## Sc24Al40O95Te in P1
r2SCAN results
volume: 10 Å3/atom